Calculated properties

monoclinic zirconia (P2_1/c, monoclinic), zirconium-site iron (FeZr), charge 0, spin 2, about C1 symmetry, nucleus: Zr with 7 O at 2.04 to 2.27 Å, 3.15 Å from the atom with the most spin / HSE06 hybrid DFT (remark: hardly checked against measurements for such a metal; the ground state is unsure; the isotropic part is numerically unsure by about 3 MHz; the isotropic part lacks core polarization) / smallest-magnitude principal value of the ⁹¹Zr hyperfine tensor: -2.70 MHz / ⁹¹Zr principal hyperfine coupling constant of intermediate magnitude: -3.45 MHz / largest-magnitude principal value of the ⁹¹Zr hyperfine tensor: -5.05 MHz